| Crystal | Space group | Method | Average volume per atom [Å^3/atom] |
|---|---|---|---|
| ordered W₀.₅Mo₀.₅Se₂ | P6̄m2, No. 187 | PBE+D3(BJ) | 19.8 |
| ScH₂F | P4/mmm, No. 123 | PBEsol | 15.0 |